First-principles data

## GaN, B–Mg defect pair (B_Ga–Mg_Ga), charge 0, spin 1/2, about C1 symmetry, nucleus: B with 3 N at 1.48 to 1.55 Å, part of the defect, 2.79 Å from the atom with the most spin
HSE06 results
e²qQ/h for ¹¹B: 3.63 MHz
asymmetry parameter η: 0.20
spin-up minus spin-down electron count in the atom's Voronoi cell: 0.000 electrons
p contribution to the site's PAW-sphere spin magnetisation: -0.005 electrons

## rutile SnO2 (P42/mnm), N on O's site next to Zn on Sn's site, charge 0, spin 1/2, about C1 symmetry, nucleus: Sn with 6 O at 2.02 to 2.27 Å, 3.12 Å from the atom with the most spin
HSE06 results
spin-up minus spin-down electron count in the atom's Voronoi cell: 0.011 electrons
site-projected net spin of s character (PAW sphere): 0.005 electrons
p contribution to the site's PAW-sphere spin magnetisation: 0.006 electrons
d-projected spin magnetization within the atom's PAW sphere: 0.005 electrons
f-projected spin magnetization within the atom's PAW sphere: 0.001 electrons